DFT results

compound & symmetry & case & theory & remark & result \\
\hline
monoclinic ZrO2 & P21/c & Mo on Zr's site, charge +2, atom: Zr with 7 O at 2.04 to 2.24 Å, 4.0 Å from the defect & r²SCAN & - & net Bader charge on Zr in the ground state 2.67 e; change in Zr Bader charge relative to the perfect crystal 0.01 e \\
SiO2(101) (α-cristobalite, single SiOH: 4.9 nm⁻²) & - & N atom (in C6H15HfN2; bonded to 2 C and Hf; accepting an H bond from O) of the adsorbed product of the step O-Hf(NEtMe)3* → O-Hf(NEtMe)(NMeCHMe)* + HNEtMe (earlier: Hf(NEtMe)4 binds at O-H and loses NEtMe as HNEtMe), 0.61 nm⁻² coverage & r2SCAN+rVV10 & the product may have lower forms & N–C bond length 1.47 Å; N–Hf bond length 2.12 Å; hydrogen-bond distance to the H of the donor O–H group 1.55 Å; height relative to the topmost heavy atom of the surface before adsorption 1.6 Å \\
the transition state of the gas-phase protolysis Ni(CH2CHCH2)Cp + HCl → NiCpCl + CH3CHCH2 & - & triplet path & ωB97X-D3(BJ) & - & imaginary frequency magnitude 70 1/cm; Hirshfeld charge of the first reactant fragment 0.04 e; total spin population on the atoms of the first reactant 1.98 \\
Si0.5Ge0.5(100), with OH on each dimer's Si and H on its Ge, on alternate sides of the row & - & O atom (bonded to 2 Si of the surface; one of 3 alike) of reacted O3 (split into 3 × O (on Si)), coverage 0.82 per nm² & HSE06 ΔSCF on r2SCAN+rVV10 geometries & one random arrangement of the alloy; other products may be lower & E_B(O 1s) (adsorbate-free surface E_vac = 0, calibrated to one experimental line) 535.41 eV \\
a-InGaZnO (In:Ga:Zn = 1:3:2) & - & Zn atom (bonded to 4 O; 2.93 Å from the defect) at interstitial H (charge +1; as a hydroxyl; nearest metals Ga at 2.4 Å, Zn at 2.5 Å, Zn at 2.8 Å, Zn at 2.9 Å and Zn at 2.9 Å) & LAK on r2SCAN geometries & such values missed their lab check; a learned potential made the glass & ⁶⁷Zn quadrupolar coupling constant C_Q -18.0 MHz \\
In-Ga-O in the amorphous phase (In:Ga at. ratio 1:1) & - & O atom (bonded to 3 In and 1 Ga; 2.78 Å from the defect) at an O vacancy (charge 0; the missing O was bonded to 3 In and 1 Ga; nearest metals Ga at 1.7 Å, In at 2.0 Å, In at 2.5 Å, In at 2.7 Å and In at 3.2 Å) & r²SCAN & such values missed their lab check; a learned potential made the glass; it may ionize in a larger cell & nuclear quadrupole coupling constant C_Q of ¹⁷O -1.37 MHz; EFG asymmetry parameter η 0.84 \\
substrate-free TiO2 film (tetragonal rutile, P42/mnm) with (110) orientation and 4 layers of cations & - & 2×1 lateral supercell (A = 38 Å²), top and bottom surfaces each carrying 4 HF & one-shot HSE06 on r2SCAN+rVV10 orbitals and geometries & not checked against measurements; some molecules are loosely bound and turn easily; sensitive to the arrangement of H; one-shot gaps come out too wide in this compound; the k-mesh can miss a band edge & EA (average of both surfaces) 5.13 eV; theoretical energy band gap (counting any surface states) 4.0 eV \\
one Mo atom on free-standing monolayer 1H-MoS2 with a vacancy of one Mo and three of its S neighbours (cut from the upper face) & - & - & rev-vdW-DF2 on r2SCAN+rVV10 geometries & not checked against measurements; a lower path may be missing; leaving the opening costs more & energy barrier for penetration through the sheet from above, measured from the landing site 1.28 eV; crossing barrier from the lower face to the upper face, with the landed adatom as initial state 1.69 eV \\